Simulation summary

Task: estimate the r2SCAN meta-GGA result for HfNb3Si2Ge2 (Pm).
Answer: shortest Hf–neighbor distance in the first coordination shell 2.635 Å and longest Hf bond length in the first coordination shell 2.772 Å